Computed values

* Nb on Ti's site in free-standing monolayer TiS3: r2SCAN+rVV10 (remark: a lower bound, as the guest's own compounds aren't counted; not checked against measurements) formation energy in charge state 0, Ti-rich conditions, with Nb in equilibrium with bcc Nb 0.73 eV, formation energy in charge state 0, S-rich conditions, with Nb in equilibrium with bcc Nb -3.74 eV
* a shorted capacitor of tetragonal (P4mm) BaTiO3 (001) between TiC(001) electrodes, 16 cation planes thick, ending in TiO2 below and BaO above, rock-salt TiC strained to fit the film, abrupt single-domain model, polarized away from the top interface: LDA on r2SCAN+rVV10 geometries (remark: the same calculation in HSE06 missed its lab check; the electrode is strained by up to 8.2%; sensitive to the k-mesh; carriers spilled into the film in r2SCAN+rVV10, so barriers and fields reflect a pinned band edge, not the interface) n-type Schottky barrier with polarisation pointing away from the interface -0.18 eV, conduction-band offset from the electrode Fermi level (P toward the interface) -0.16 eV, φBp at the interface where P points from the electrode into the film 1.96 eV, hole Schottky barrier height with polarization pointing toward the interface 1.94 eV
* the gas-phase reaction Al(CH3CH(CH2)CH3)2(Me-amd) → Al(CH3CH(CH2)CH3)2 + Me-amd, Me-amd: N,N'-dimethylacetamidinate: r2SCAN-D4//PBE0-D3(BJ) (remark: not checked against measurements) molar reaction enthalpy at 298 K 475.5 kJ/mol
* niobium–silver neutral-atom pair in isolation, lowest-lying state found, central collision (b = 0), energy in the centre-of-mass frame: scalar-relativistic LDA (remark: not checked against measurements) minimum interatomic separation R_min in a collision at 1 eV 1.933 Å, minimum interatomic separation R_min in a collision at 3 eV 1.832 Å, minimum interatomic separation R_min in a collision at 10 eV 1.640 Å, minimum interatomic separation R_min in a collision at 30 eV 1.415 Å, minimum interatomic separation R_min in a collision at 100 eV 1.149 Å, minimum interatomic separation R_min in a collision at 300 eV 0.917 Å